First-principles data

crystal & space group & case & theory & remark & E_f [eV] \\
\hline
ordered In0.2Ga0.8N & I-4 & neutral V_N center (next to 3 Ga and 1 In), supercell size: 30 atoms, reference: pure elements & SCAN & doubtful: it includes the strain energy of another functional's geometry & 3.43 \\
lead tin selenide Pb6SnSe7 & I4/mmm & neutral V_Se center (site 2 of 4), supercell size: 28 atoms, reference: pure elements & GGA-PBE & - & 1.92 \\